DFT results

We ran r2SCAN meta-GGA on S replacing Si at the coincidence heterointerface of the tetragonal polymorph of WSi2, (110) face, and the Ta-terminated (0001) face of WC-prototype TaN (solute at an Si site, 1.1 Å from the interface plane, 0.71 nm² of interface per solute atom, matching 4:9 surface unit cells, rotated 0.2°, TaN at 3.1% and 2.3% strain) (remark: not checked against measurements; an idealized interface, with no sites tried inside the TaN) and found that its segregation energy relative to a substitutional site in bulk WSi2 (negative = favorable segregation) is -0.64 eV.